DFT results

F6 Ge2 Pb1 (010) surface (C2/m), 6.9 Å film; HSE06 (remark: doubtful: it includes the strain energy of another functional's geometry); specific surface energy -0.05 J/m²
Cr1 Mo5 N8 W2 (P3m1), P_N (site 2 of 8), 3.12% P; r²SCAN; near-Fermi-level density of states (DOS, window half-width ≈ 0.4 eV) 0.448 states/eV per atom
Ca2Ag3AuSi2S8 (P2); r²SCAN; me* 0.57 m₀
Au1 Ba2 N1 (R3̄m), As_N, 1 in 13; HSE06+SOC; calculated width of the largest electronic gap close to EF 1.253 eV; calculated E_LUMO − E_HOMO 1.253 eV
Hf2 Pt2 S3 Se5 (P3m1), Sc_Hf (site 2 of 2), 1 in 8; vdW-DF-C09; calculated width of the largest electronic gap close to EF 0.217 eV; calculated E_LUMO − E_HOMO 0.000 eV
Al1 Pt5 Sn1 (P4/mmm); HSE12s; near-Fermi-level density of states (DOS, window half-width ≈ 0.4 eV) 0.349 states/eV per atom
Al1 Lu2 O6 Sc1 (C2/m), Lu_Al×, 40-atom cell; HSE03; calculated width of the largest electronic gap close to EF 4.997 eV; calculated E_LUMO − E_HOMO 4.997 eV
SrGe2 (R-3m), neutral Sr vacancy, 24-atom cell, Ge-rich; WC (remark: doubtful: it includes the strain energy of another functional's geometry); defect formation enthalpy ΔHf 1.36 eV
Ga1 Ir1 Rh1 Zn1 (110) surface (F4̄3m), 8.5 Å film; HSE06 (remark: doubtful: it includes the strain energy of another functional's geometry); specific surface energy 2.00 J/m²
gadolinium indate (Pnma), V_Gd×, 40-atom cell; PBEsol; total spin magnetic moment of the cell 46 μB; maximum spin magnetic moment on a single atom 6.857 μB
Fe1 Hf5 Sb2 (C2/c), Mo_Fe, 1 in 4; PET-OMat-S (machine-learned potential); substitution energy E_sub 0.83 eV
Hf3Ti2S5Se5 (Cm), sheet, 2 layers; HSE06+D3(BJ); electron affinity 5.25 eV
PbO (P63mc); HISS; calculated bandgap 2.70 eV [expt.: PbO (phase not stated): band gap 2.8 eV]
In3 Ir1 Rh2, (010)-oriented film, about 13 Å thick ({110} on the underlying cubic axes), with Zn for the outermost In; SG4; near-Fermi-level density of states (DOS, window half-width ≈ 0.2 eV) 0.456 states/eV per atom
As5 In6 P1 (R3); HSE06; enthalpy of formation -0.36 eV per atom
Au6 Ga4 Sr1 (P6̄m2), V_Au× (4-fold site), 33-atom cell; LDA; near-Fermi-level density of states (DOS, window half-width ≈ 0.4 eV) 0.350 states/eV per atom
Mg1 Y2 (P4/mmm); r²SCAN; lattice parameter a 3.730 angstrom; lattice parameter c 12.83 angstrom
Cr1 Mo1 (110) surface (Pm3̄m), 10.5 Å film; MS-PBEl; calculated bandgap 0.00 eV
BaAu2O2 (Fddd), Sr substituting for Ba, 1 in 6; r²SCAN (remark: doubtful); lattice parameter c 10.55 angstrom
I4 Li2 Sn1 (P1̄), Bi_Sn, 1 in 5; HSE06; total spin magnetic moment of the cell 1 μB; maximum spin magnetic moment on a single atom 0.539 μB
vanadium (112̄0) surface (Im3̄m), 10.7 Å film; TM; work function 4.92 eV [expt.: V (bcc, Im-3m): work function 4.3 eV (photoelectric emission)]
Cu1 Pd4 Sn3 Sr2 (P4̄m2), In_Pd (site 1 of 3), 1 in 16; r²SCAN; near-Fermi-level density of states (DOS, window half-width ≈ 0.4 eV) 0.477 states/eV per atom
Al2 Co3 Ga2 (0001) surface (R3̄m), 19.2 Å film; PET-OMat-S (machine-learned potential); specific surface energy 1.22 J/m²
Al1 Bi4 H4 In3 Rb4 (P3m1); MACE-MPA-0 (machine-learned potential); enthalpy of formation -0.24 eV per atom